Computed values

Q: What does DFT (PBEsol) give for AgTaTe3 (Cmcm)?
A: The formation energy is -0.22 eV/atom.

Q: What does DFT (LDA) give for Na2SrSiO4 (I-42m) (remark: doubtful: it includes the strain energy of another functional's geometry)?
A: The formation energy is -2.75 eV/atom.

Q: What does PET-OMat-S (machine-learned potential) give for In₂AlP₃ (C222₁, orthorhombic)?
A: The formation energy is -0.36 eV/atom.

Q: What does DFT (r2SCAN) give for ordered Lu₂Se₁.₅S₁.₅ (Pmc2₁, orthorhombic)?
A: The formation energy is -2.13 eV/atom.